Computed values

Q: What does HSE06 on r2SCAN geometries give for a Zn atom (bonded to 4 O; 3.62 Å from the defect) at an O vacancy (charge 0; the missing O was bonded to 2 Ga and 2 Zn; nearest metals Ga at 1.4 Å, Zn at 1.6 Å, Zn at 2.3 Å, Ga at 2.4 Å and Zn at 3.5 Å) in InGaZnO₄ with an amorphous structure (remark: such values missed their lab check; a learned potential made the glass)?
A: The electric quadrupole interaction constant C_Q(⁶⁷Zn) is 17.1 MHz.

Q: What does r2SCAN meta-GGA give for a Zn atom (bonded to 4 O; 3.51 Å from the defect) at an O vacancy (charge 0; the missing O was bonded to 2 In and 2 Zn; nearest metals Zn at 1.6 Å, Zn at 1.7 Å, In at 1.9 Å, In at 2.6 Å and Ga at 3.4 Å) in amorphous In-Ga-Zn oxide (In:Ga:Zn = 2:1:2) (remark: such values missed their lab check; a learned potential made the glass)?
A: The electric quadrupole interaction constant C_Q(⁶⁷Zn) is 17.3 MHz and the asymmetry parameter η of the electric field gradient tensor is 0.75.

Task: estimate the r2SCAN meta-GGA result for a Zn atom (with a share of the trapped electrons; neighbours O at 2.00, 2.02 and 2.14 Å; nearest metal Ga at 2.45 Å; 2.73 Å from the defect) at interstitial H (charge -1; as a hydroxyl; nearest metals Ga at 2.5 Å, Ga at 2.6 Å, Ga at 2.6 Å, Ga at 2.6 Å and In at 2.6 Å) in amorphous In-Ga-Zn oxide (In:Ga:Zn = 1:2:1) (remark: such values missed their lab check; a learned potential made the glass; metals trap two of the electrons, and in HSE06 such forms are almost never as stable as charge +1).
Answer: electric quadrupole interaction constant C_Q(⁶⁷Zn) -25.4 MHz and asymmetry parameter η of the electric field gradient tensor 0.84

Task: estimate the HSE06 on r2SCAN geometries result for a Zn atom (bonded to 4 O at 1.93 to 2.01 Å) (the lower in coupling of 2 such) in a-In–Ga–Zn–O with cation ratio In:Ga:Zn = 5:1:6 (quenched, defect-free, sample ID 1) (remark: such values missed their lab check; a learned potential made the glass).
Answer: electric quadrupole interaction constant C_Q(⁶⁷Zn) -11.4 MHz